DFT results

Calculations on the etch step (*O)2SiCl2 + Cl2(g) → (*O)SiCl3 + *OCl (Cl2 breaking the Si-O back bond; once the site has reacted with 1 HCl) on α-cristobalite SiO2(101) surface with 4.9 single silanols/nm² (1.63 nm² slab model) with HSE06-D3(BJ)//r2SCAN+rVV10 (remark: not checked against measurements) yield an adsorption energy before reaction (negative if bound) of -0.35 eV and a reaction energy (from the separated reactants to the product) of 1.28 eV. With DD-PBE0, we obtain for interstitial O in amorphous In-Ga oxide (In:Ga = 2:1) (at a site where it rests at charge 0 as a peroxide ion, with O bonded to Ga at 2.14 Å, In at 2.24 Å, In at 2.44 Å, and O bonded to Ga at 2.05 Å, In at 2.23 Å, In at 2.40 Å, In at 2.63 Å, Fermi level at the conduction band minimum, against ½O2) (remark: a learned potential made the glass; not checked against measurements, and a related check on crystals missed; a single hole may be bound too weakly; one site in one model; a lower form of another sort isn't counted) a formation energy (charge -1) of -0.14 eV. Calculations on an In atom (with a share of the trapped electrons; neighbours O at 2.14, 2.14, 2.14 and 2.61 Å; nearest metal In at 2.86 Å; 1.62 Å from the defect) at an O vacancy with one H 2.6 Å away (charge -1; as H on metal; the missing O was bonded to 2 In and 2 Zn; the metals nearest to the vacant site are In at 1.6 Å, In at 2.0 Å, Zn at 2.2 Å, Zn at 2.3 Å and Ga at 3.4 Å) in amorphous InGaZnO4 with a low mass density of 5.24 g cm⁻³ with HSE06 ΔSCF on r2SCAN geometries (remark: not checked against measurements; a learned potential made the glass; metals trap two of the electrons, and in HSE06 such forms are almost never as stable as charge +1; without the cell's charged background, about 0.2 eV higher per unit of positive charge) yield a core-level In 3d binding-energy shift (relative to its element's mean in the defect-free film) of -0.87 eV. With HSE06, we obtain for a substitutional Hf impurity at the Al site adjacent to H in an interstitial position (Hf_Al–H_i) in w-aluminium nitride (charge +1, spin 1/2, about Cs symmetry, nucleus: N with 3 Al at 1.90 to 1.92 Å and 1 Hf at 2.06 Å, 2.19 Å from the atom with the most spin) (remark: this charge is never the stable one) a net p spin on the atom (in its PAW sphere) of 0.037 electrons. With HSE06, we obtain for Nb on Hf's site next to interstitial H in monoclinic HfO2 (P21/c) (charge -1, spin 1/2, about C1 symmetry, nucleus: O with 2 Hf at 2.01 to 2.09 Å, 1 Nb at 2.10 Å and 1 H at 2.13 Å, 2.1 Å from the atom with the most spin) a principal ¹⁷O hyperfine value (smallest in size) of -5.53 MHz, a principal ¹⁷O hyperfine value (middle in size) of 5.99 MHz, a principal ¹⁷O hyperfine value (largest in size) of 7.86 MHz and a core-polarization part of the isotropic ¹⁷O hyperfine coupling of 1.65 MHz. With LAK on r2SCAN geometries, we obtain for CdTe (F-43m) with Al on 3.12% of the Cd sites (4.5×10²⁰ cm⁻³) (periodic array of neutral dopants, at the undoped r2SCAN+rVV10 lattice, no spin-orbit coupling) (remark: the same calculation in HSE06 missed its lab check) a rise of the absorption edge (undoped host with as many electrons in rigid bands) of 1.079 eV, an optical effective mass (undoped host with as many electrons in rigid bands) of 0.356 m_e and a unscreened plasma energy (undoped host with as many electrons in rigid bands) of 1.32 eV. Calculations on a Si atom (bonded to 1 H at 1.49 Å and 3 Si at 2.31 to 2.53 Å; 3.9 Å from the defect's centre; 0.9 Å into the Si from the interface) at a regular Si-Si bond with added H (charge -1; 0.3 Å into the amorphous SiO2 from the interface) in a stack of (001)Si/SiO2 structure with HSE06 ΔSCF (remark: atoms' shifts narrowly missed their lab check; one small model of the interface; the passivant doesn't stay bonded at the defect; the frozen core made Si's shifts 12% too large in test molecules) yield a core-level Si 2p binding-energy shift (relative to the same atom without the defect) of -1.18 eV. With RPBE on r2SCAN geometries, we obtain for vacancy-mediated migration of K in rhenium (Re) (P63/mmc) (Re-site substitutional–vacancy pair, vacancy also on the Re site) (remark: the same calculation in r2SCAN missed its lab check on differences between solutes; may not be converged with the cell's size) an activation energy of diffusion with equilibrium vacancies of 3.56 eV and an activation energy of diffusion at a fixed vacancy concentration of 0.43 eV. With PBEsol, we obtain for the band of the rock of CH3 bonded to Si (the higher in wavenumber of 2 such; 3 modes per cell) at the reacting site after the step Si-H* + SiMe3(NMe2) → Si-SiMe3* + HNMe2 on Si(111) slab with a single H atom adsorbed on every top-layer atom (A_cell = 1.2 nm²) (remark: not checked against measurements; the product may have lower forms; rough, from few k-points) an infrared intensity (per cell, summed over both in-plane directions) of 170 km/mol. With transition-state theory on PBEsol, we obtain for one In adatom at the triangular-microfaceted B step of the Pd(111) surface (remark: the same calculation in r2SCAN+rVV10 missed its lab check on barriers; the program warned about an electronic state) a rate per path of hopping on the terrace (25 °C) of 3e+10 s⁻¹ and a rate per path of hopping on the terrace (100 °C) of 6.4e+10 s⁻¹. With DD-PBE0 on HSE06 geometries, we obtain for C on O's site next to Zn on Al's site in alpha-Al2O3 (R-3c) (charge +2, spin 1/2, about C1 symmetry, nucleus: C with 2 O at 1.41 to 1.42 Å, 1 Zn at 2.11 Å and 1 Al at 2.18 Å, part of the defect and with the most spin) an isotropic ¹³C hyperfine coupling a of 117 MHz, an axial ¹³C hyperfine coupling b (A∥ = a + 2b) of 72.1 MHz and a net spin on the atom (in its Voronoi cell) of 0.614 electrons. With harmonic transition-state theory on r2SCAN+rVV10//rev-vdW-DF2, we obtain for the reaction Al(acac)I* → Al(acac)* + I* on Al-terminated Ni2Al3(10-11) (acac: acetylacetonate) (remark: the same calculation in rev-vdW-DF2 missed its lab check on barriers; the saddle is mainly another motion than the bond's breaking) a log10 of the forward rate constant in s⁻¹ (200 °C) of 7.4, a log10 of the forward rate constant in s⁻¹ (300 °C) of 8.4, a log10 of the forward rate constant in s⁻¹ (400 °C) of 9.1 and a log10 of the backward rate constant in s⁻¹ (300 °C, per site at unit coverages) of 9.6. Calculations on a substitutional F impurity at the O site adjacent to a substitutional Li impurity at the Be site (F_O–Li_Be) in α-beryllium monoxide (charge 0, atom: F with 3 Be at 1.74 to 1.78 Å and 1 Li at 1.85 Å, part of the defect) with PBEsol ΔSCF on r2SCAN geometries (remark: such values missed their lab check, which had only other elements) yield a core-level F 1s binding-energy shift (relative to F on O's site at charge +1) of -0.60 eV. Calculations on the B self-interstitial (B_i) in zincblende boron nitride (charge +1, D2d symmetry, local vibrational mode: the 2nd highest of 2, degenerate) with HSE06 at r2SCAN's lattice yield a harmonic wavenumber of 1422 cm-1. Calculations on Mg on Ga's site next to Mg on Ga's site in beta-Ga2O3 (C2/m) (charge +1, spin 3/2, on the Ga site with 6 O at a mean 2.00 Å and the Ga site with 6 O at a mean 2.00 Å, about C1 symmetry, nucleus: O with 2 Ga at 1.91 to 2.12 Å and 1 Mg at 2.15 Å, with the most spin) with HSE06 yield a principal ¹⁷O hyperfine value (smallest in size) of 25.8 MHz, a principal ¹⁷O hyperfine value (middle in size) of 26.5 MHz, a principal ¹⁷O hyperfine value (largest in size) of -104 MHz and a core-polarization part of the isotropic ¹⁷O hyperfine coupling of 36.9 MHz. Calculations on the vapor-phase abstraction reaction of Ta(CH3O)5 with fluorine atoms producing Ta(CH3O)4(HCHO) and HF with ωB97X-D3(BJ) yield a reaction entropy at 298 K and 1 bar of 22.6 J/(mol K) and a zero-point contribution to the reaction enthalpy of -13.7 kJ/mol. With r2SCAN, we obtain for an extra Rh atom in amorphous SiO2 with one OH group per six Si (charge +3, Fermi level at the gap centre, ⟨lowest-energy site⟩ averaged over the simulation cells) (remark: not checked against measurements; the glass is a bond-switching model) a solution energy (against bulk Rh) of 9.65 eV and a solution energy (against a free Rh atom) of 4.24 eV. With r2SCAN+rVV10, we obtain for zinc blende AlN with In on 4.17% of the cation sites and Lu on 4.17% of the cation sites (stress-free, one quasi-random Al44In2Lu2N48 cell) a volume per cation site of 21.59 Å³. With PBEsol on HSE06 geometries, we obtain for a substitutional Al impurity at the Si site adjacent to a substitutional B impurity at the Si site (Al_Si–B_Si) in 4H-carborundum (4H polytype, charge -1, spin 1/2, on the hexagonal site of Si and the quasi-cubic site of Si, about Cs symmetry, nucleus: Si with 4 C at 1.86 to 1.89 Å, 1.86 Å from the atom with the most spin) (remark: the isotropic part lacks core polarization) an isotropic ²⁹Si hyperfine coupling a of 18.4 MHz and an axial ²⁹Si hyperfine coupling b (A∥ = a + 2b) of 0.17 MHz. Calculations on the reactant complex of the gas-phase ligand exchange Sc(C2H5)2Br + Zn(C2H5)2 → Sc(C2H5)3 + Zn(C2H5)Br (singlet) with PW6B95-D3(BJ)//ωB97X-D3(BJ) (remark: not checked against measurements) yield an enthalpy at 298 K relative to the separated reactants of -114.1 kJ/mol. Calculations on splitting of CH3OH* into CH3* and OH* on the (110) face of molybdenum with preadsorbed chlorine at 8.9 × 10¹⁴ cm⁻² (lateral cell area: 1.12 nm²) with r2SCAN+rVV10//rev-vdW-DF2 (remark: not checked against measurements; the layer rearranges into a higher form than its reference, and a lower one may exist) yield a reaction energy (each species adsorbed separately) of -0.61 eV. Calculations on a substitutional Ge on the site of a threefold Al with three N neighbours, near an interface of Si3N4 on polar Al0.25Ga0.75N (in Al0.25Ga0.75N, 0.7 Å from the metal-polar Al0.25Ga0.75N(0001)/Si3N4 interface (no. 1)) with HISS (remark: one site in one model; one charge is only metastable; the same calculation in HSE06 missed its lab check) yield a transition level above valence band of Al0.25Ga0.75N (0/-1) of 4.93 eV and a transition level above valence band of Al0.25Ga0.75N (-1/-2) of 5.16 eV. With HSE06//r2SCAN+rVV10, we obtain for F/GaAs(110) with 13.3 F atoms nm⁻² adsorbed on the originally clean surface (A = 1.35 nm² per surface cell) (remark: a rebuilt layer, which a real surface needn't reach; r2SCAN+rVV10 missed its lab check on level shifts) a shift of the vacuum level from the unmodified surface (against the potential deep in the slab) of 1.79 eV. Calculations on deposition of solid W from gaseous WCl6 and HI by WCl6 + 6 HI → W + 3 I2 + 6 HCl, with all other species gaseous with ωB97M-V with measured sublimation enthalpies (remark: this method missed its lab check) yield a reaction enthalpy at 298 K of 0.07 eV.